B3LYP-D4/C-PCM with no outer waters run on [Ru(OH)3(H2O)3]+ in water, octahedral triplet, two unpaired electrons finished: highest ν_harm = 3795 1/cm
B3LYP-D4/C-PCM with no outer waters run on aqueous [MoO2(C6H5O7)(OH)]²⁻, distorted octahedral, singlet, ligand bound by 1 alcohol O and 2 carboxyl O, protonated at carboxyl O; ligand, in any protonation state: citrate finished: highest ν_harm = 3759 1/cm
B3LYP-D4/C-PCM with no outer waters run on Mo(NO3)(H2O)5²⁺ (aq), octahedral, quartet, ligand bound by 1 O; ligand, in any protonation state: nitrate finished: highest ν_harm = 3785 1/cm
B3LYP-D4/C-PCM with no outer waters run on [NiF2(OH)(H2O)3]⁻ dissolved in water, distorted octahedral, triplet finished: highest ν_harm = 3813 1/cm
B3LYP-D4/C-PCM with no outer waters run on [ZrF(OH)4(H2O)]⁻ dissolved in water, geometry: distorted octahedral, multiplicity: 1 finished: highest ν_harm = 3844 1/cm
B3LYP-D4/C-PCM with no outer waters run on aqueous [Ru(C4H4O6)(H2O)3] complex, octahedral, singlet, ligand bound by 1 alcohol OH and 2 carboxyl O, protonated at alcohol O and coordinated alcohol O; ligand, in any protonation state: L-tartrate finished: highest ν_harm = 3809 1/cm
B3LYP-D4/C-PCM with no outer waters run on aqueous [Sr(HPO4)(H2O)7] complex, square antiprismatic, singlet, ligand bound by 1 phosphoryl O, protonated at phosphoryl O; ligand, in any protonation state: phosphate finished: highest ν_harm = 3849 1/cm
B3LYP-D4/C-PCM with no outer waters run on [Cu(NH3)(H2O)2]+ in water, distorted T-shaped, singlet finished: highest ν_harm = 3839 1/cm
B3LYP-D4/C-PCM with no outer waters run on [Zn(NH3)2(OH)(H2O)2]+ in water, trigonal-bipyramidal coordination, total spin 0 finished: highest ν_harm = 3835 1/cm
B3LYP-D4/C-PCM with no outer waters run on aqueous [SnCl3(OH)2(H2O)]⁻, octahedral, singlet finished: highest ν_harm = 3798 1/cm
B3LYP-D4/C-PCM with no outer waters run on CeF2(H2O)6²⁺ (aq), triangular dodecahedral, 2S+1 = 1 finished: highest ν_harm = 3824 1/cm
B3LYP-D4/C-PCM with no outer waters run on [Ag(NH2OH)2(H2O)]+ in water, T-shaped, singlet, ligand bound by 2 amine N, protonated at O on N ×2; ligand, in any protonation state: hydroxylamine finished: highest ν_harm = 3820 1/cm